Computed values

Task: estimate the r²SCAN-D4//ωB97X-D3(BJ) result for the gas-phase dissociation InMe(CF3) → In(CF3) + CH3 (remark: not checked against measurements).
Answer: bond dissociation energy at 0 K 0.96 eV

Q: What does scalar-relativistic ωB97M-V give for a single gas-phase pair of neutral S and Hg atoms (lowest electronic state found, relative to the separate atoms) (remark: not checked against measurements)?
A: The interaction energy (0.7 Å apart) is 613.4 eV, the interaction energy (0.8 Å apart) is 370.5 eV, the interaction energy (0.9 Å apart) is 225.9 eV, the interaction energy (1 Å apart) is 140.5 eV, the interaction energy (1.1 Å apart) is 89.13 eV and the interaction energy (1.2 Å apart) is 57.26 eV.

Task: estimate the HSE06 result for a missing In atom (VIn) in cubic InP in #216 (net spin 1 μB at charge -2 and 0 μB at charge -3).
Answer: mass-weighted displacement ΔQ between the charge states (-2/-3) 4.65 amu^½ Å and largest displacement of an atom between the charge states (-2/-3) 0.42 Å

Q: What does rev-vdW-DF2 on r²SCAN+rVV10 geometries give for one Pd atom on free-standing pristine monolayer 1T-PtS2 (remark: the same calculation in r2SCAN+rVV10 missed its lab check)?
A: The binding energy (at its deepest site, against the free atom, positive if bound) is 2.44 eV and the energy relative to the free atom (at the transition state for passing through) is 0.96 eV.

Q: What does LAK on r²SCAN geometries give for an O atom (neighbours Zn at 1.91 Å (which has 4 O), Zn at 1.95 Å (3 O), Zn at 1.97 Å (4 O), Zn at 2.11 Å (4 O); 2.5 Å from the defect) at an O vacancy holding two H (charge +1; as two H on metals; the missing O was bonded to 1 In and 3 Zn; nearest metals Zn at 1.7 Å, In at 1.9 Å, Zn at 2.2 Å, Zn at 2.7 Å and In at 3.2 Å) in indium zinc oxide (amorphous, 1 In per 2 Zn) (remark: a learned potential made the glass; this form is never the stable one in HSE06)?
A: The net s spin on the atom (in its PAW sphere) is 0.003 electrons and the net p spin on the atom (in its PAW sphere) is 0.080 electrons.

Task: estimate the RPBE on rescaled r²SCAN geometries result for an isolated 1.12 nm thick (10$\bar{1}$0) slab of hexagonal Mo1 P1 in #187 (8 atomic layers, unlike faces with the top one P-terminated, with 9.7 F atoms/nm² adsorbed in an ordered layer on the top face, 300 K, current along [1-210]) (remark: not checked against measurements).
Answer: ballistic conductance per width 7.85 G₀/nm, ballistic conductance per cross-sectional area 0.539 ×10¹⁵ S/m², ratio to the bulk's ballistic conductance per area 0.892, ratio to the bulk's conductivity (at the same constant relaxation time) 0.626 and ratio to the clean film's ballistic conductance (along the same crystal direction) 0.962

Task: estimate the RPBE ΔSCF on r²SCAN+rVV10 geometries result for a surface Si atom (bonded to 2 Ni and 2 Si, and to O of the adsorbate; 0.4 Å above the adsorbate-free surface's top heavy atom) beside intact adsorbed NO on bare NiSi (010) substrate (Pnma axes, b < a, c) (coverage 0.89 per nm²) (remark: its lab check passed, but had no case like this; the thin slab distorts; the surface is metastable, as it has a lower form; at best metastable, as a reacted form is lower).
Answer: core-level Si 2p3/2 binding energy (from the Fermi level, calibrated to one measured line) 99.88 eV and core-level Si 2p3/2 binding-energy shift (relative to the substrate's own line) 0.21 eV

Task: estimate the ωB97M-V/SMD//B3LYP-D4 with 12 explicit outer waters result for the aqueous equilibrium [Co(H2O)6]²⁺ + C6H4N3⁻ ⇌ [Co(C6H4N3)(H2O)5]⁺ + H2O (ligand, in any protonation state: benzotriazole) (remark: this method missed its lab check; the method's mean absolute error on like measurements is 1.8 log units).
Answer: log10 of the binding constant at 25 °C 4.0 and standard Gibbs energy of reaction at 25 °C -23.0 kJ/mol

Task: estimate the r²SCAN+rVV10 result for rutile TiO2 with 1 Be for Ti and 2 interstitial H in 8 formula units (lowest arrangement found, stress-free, space group P1) (remark: not checked against measurements; the rutile cell is partly reconstructed).
Answer: effective coordination number of Be 3.8, largest displacement of Be from its ideal site 1.59 Å, largest displacement of O from its ideal site 0.30 Å, mean bond length of H 0.977 Å, shortest bond of H 0.975 Å and effective coordination number of H 1

Q: What does r²SCAN+rVV10//rev-vdW-DF2 give for the reaction IrF6* + H* → IrF5* + HF* on Al/Ir-terminated IrAl(110) (remark: this method puts whole depositions too far uphill; the surface itself rearranges)?
A: The reaction energy (each species adsorbed separately) is -0.84 eV.

Task: estimate the harmonic transition-state theory on rev-vdW-DF2 result for the CH$_2$CCH* → CH$_2$* + CHC* step on the Si-terminated IrSi(011) surface, indexed with b < a < c (remark: this method missed its lab check on barriers).
Answer: log10 of the forward rate constant in s⁻¹ (200 °C) -0.7, log10 of the forward rate constant in s⁻¹ (300 °C) 1.8, log10 of the forward rate constant in s⁻¹ (400 °C) 3.5 and log10 of the backward rate constant in s⁻¹ (300 °C, per site at unit coverages) 5.1

Task: estimate the r²SCAN result for F on O's site in amorphous InGaZnO4 of low density (5.53 g/cm³) (charge -1, as a fluoride ion, with two electrons trapped near it, with F bonded to Zn at 1.92 Å, Zn at 2.03 Å) (remark: a learned potential made the glass; in a larger cell the conduction band may take its electrons).
Answer: highest harmonic wavenumber of the defect's atoms, with the host held 391 cm-1 and Bader charge of that F -0.77 e

Q: What does harmonic transition-state theory on RPBE//rev-vdW-DF2 give for the reaction HMe-amd* → Me-amd* + H* on Al/Ni-terminated NiAl(110) (HMe-amd: N,N'-dimethylacetamidine, Me-amd: N,N'-dimethylacetamidinate)?
A: The log10 of the backward rate constant in s⁻¹ (300 °C, per site at unit coverages) is 3.7 and the log10 of the reaction probability per collision from the gas (300 °C) is -10.1.

Q: What does RPBE-D3//r²SCAN+rVV10 give for Hf(NEtMe)4 adsorbed on hydroxylated bixbyite Y2O3(111), with 3.1 bridging OH per nm² (coverage 0.52 per nm², reacted: HfC12H33N4 (with H from the surface, on O and Y)) (remark: not checked against measurements; other products may be lower)?
A: The reactive adsorption energy from the gas (negative if exothermic) is -1.94 eV.

Q: What does transition-state theory on HSE06-D3(BJ)//r²SCAN+rVV10 with a ωB97M-V cluster correction give for the etch step (*O)3SiF + FNO(g) → (*O)2SiF2 + *ONO (FNO breaking the Si-O back bond) on noncrystalline SiO$_2$ surface with 4.1 OH per 100 Å² (at the Si that starts bonded to F at 1.58, O at 1.60, O at 1.61 and O at 1.63 Å, whose 1.60 Å bond breaks, 1.45 nm² cell) (remark: r2SCAN+rVV10 missed its lab check on barriers; a lower path may exist; one patch of a glass that a learned potential made; one site of one small amorphous model; the reference surface relaxed to a lower form; the surface is metastable, as it has a lower form)?
A: The log10 of the rate of crossing the barrier in s⁻¹ (from the gas at 1 Torr, per free site, 25 °C) is -1.8, the log10 of the rate of crossing the barrier in s⁻¹ (from the gas at 1 Torr, per free site, 250 °C) is -0.5, the log10 of the rate of crossing the barrier in s⁻¹ (from the gas at 1 Torr, per free site, 600 °C) is 0.4, the log10 of the rate constant of crossing the barrier in s⁻¹ (from the adsorbed state, 25 °C) is 2.9, the log10 of the rate constant of crossing the barrier in s⁻¹ (from the adsorbed state, 250 °C) is 6.5 and the log10 of the rate constant of crossing the barrier in s⁻¹ (from the adsorbed state, 600 °C) is 8.3.

Q: What does DD-PBE0 on HSE06 geometries give for substitutional C on the B site (CB) in cubic B1 N1 in #216 (charge 0, spin 1/2, about C3v symmetry, nucleus: N with 4 B at 1.55 to 1.57 Å, 2.95 Å from the atom with the most spin, mean of 3 alike) (remark: this charge is never the stable one)?
A: The isotropic ¹⁴N hyperfine coupling a is 3.03 MHz, the axial ¹⁴N hyperfine coupling b (A∥ = a + 2b) is 0.15 MHz, the quadrupole coupling eQVzz/h of ¹⁴N is 0.08 MHz and the net spin on the atom (in its Voronoi cell) is 0.001 electrons.